DFT results

According to r2SCAN+SOC, InGa5P5Sb (P3m1) (+1.2% biaxial strain in the (0001) plane) has an atomic volume of 22.9 A^3/atom.

At the r2SCAN meta-GGA level, tetragonal AgCuZnSnSe4 (I-4) shows an atomic volume of 24.7 A^3/atom.

According to optB86b-vdW, tetragonal BaHfN2 (barium hafnium nitride) (I-42d) has an atomic volume of 18.9 A^3/atom.

According to PET-MAD-S 1.6+D3(BJ) (machine-learned potential), rhombohedral PbZn4Se2Te3 (R3m) has an atomic volume of 28.7 A^3/atom.

According to HSE06 hybrid DFT, tetragonal CsK2OI (P4/mmm) has an atomic volume of 34.2 A^3/atom.

At the HSE12+SOC level, cubic Cd-Al compound CdAl2 (Fm-3m) shows an atomic volume of 21.2 A^3/atom.

According to r2SCAN meta-GGA, orthorhombic PbSn3Se3S (Amm2) has an atomic volume of 27.5 A^3/atom.

According to HSE06 hybrid DFT, monoclinic Au2SiS3 (Cc) has an atomic volume of 23.8 A^3/atom.

According to PET-OMat-S (machine-learned potential), MoNiSn (P63/mmc) has an atomic volume of 15.6 A^3/atom.

According to BEEF-vdW, Sc3AsSe3Te3 (R3m) has an atomic volume of 28.6 A^3/atom.

According to DFT (PBEsol), tetragonal Zr-Ti-Ag-In compound ZrTi2AgIn2 (I4/mmm) has an atomic volume of 18.7 A^3/atom.

According to MACE-MPA-0 (machine-learned potential), tetragonal Cu-In compound Cu3In (I4/mmm) has an atomic volume of 14.4 A^3/atom.

According to CHGNet 0.3.0 (machine-learned potential), tetragonal KCuCl2 (potassium copper chloride) (I-42d) (ε_biax = -0.75% in the (001) plane) has an atomic volume of 24.7 A^3/atom.

According to OFR2, tetragonal Zr-Au-In compound Zr3Au2In (P4/mmm) has an atomic volume of 19.9 A^3/atom.

According to r2SCAN meta-GGA, monoclinic SrZnP (strontium zinc phosphide) (C2/m) has an atomic volume of 23.6 A^3/atom.

According to r2SCAN meta-GGA, rhombohedral K2RbScI6 (potassium rubidium scandium iodide) (R3) has an atomic volume of 47.3 A^3/atom.